Crystal	Symmetry	System	Functional	Mean density of states in a window of roughly ±0.2 eV centred on EF [states/eV per atom]
Pt2Pd7	P-62m	(10-10) face, 6.6 Å film	r2SCAN	2.063
Ba2Y2Bi2S	I4/mmm	(1 0 0) face, 7.7 Å film	HSE12s	0.598